When Ru(CH₃C(CH)C(CH₂)CH₃) on the Ru(101̄1) surface is calculated with rev-vdW-DF2, the shortest bond between an Ru atom of the adsorbate and an Ru atom of the surface is 2.41 Å, the closest C(ads)–Ru(surf) contact is 2.06 Å, the closest H(ads)–Ru(surf) contact is 1.88 Å, the internal C-H bond length of the adsorbate is 1.19 Å, the maximum C-C bond length within the adsorbate is 1.52 Å and the longest Ru-C bond length in the adsorbate is 2.28 Å.